Na2PdO2 (Immm), Mg on Na's site | r2SCAN with HSE06 band edges (remark: further charges may be stable) | number of unpaired electrons (q = +1): 0.00 | number of unpaired electrons (q = 0): 1
monoclinic Ag3S2Se2Sn (#5), (20-1) face, a half-occupied layer of Ag termination above S | r2SCAN+rVV10 | avg. surface energy γs: 0.47 J/m² | average isotropic surface stress (positive = tensile): 0.0 N/m